First-principles data

Crystal & Space group & System & Method & Density of states within about 0.4 eV of the Fermi energy [states/eV per atom] \\
\hline
Ti$_{3}$Pd & Pm$\bar{3}$n & Pt$_\text{Pd}$, 1 in 8 & HSE06 & 0.877 \\
TiNb$_{6}$Ga & Amm2 & Si$_\text{Ga}$, 1 in 4 & N12 & 1.081 \\